Computed values

C$_{4}$SiTaTi$_{2}$ (P3m1, trigonal), Ge$_{\mathrm{C}}$ defect (next to 3 Si and 1 Ta), on 1 of 16 sublattice sites | HSE06 | density of states within about 0.4 eV of the Fermi level: 0.168 states/eV per atom
PdNi$_{2}$Sn$_{4}$ intermetallic (C2/m, monoclinic), (001) face, film 10.1 angstroms in thickness | LDA | work function: 4.3 eV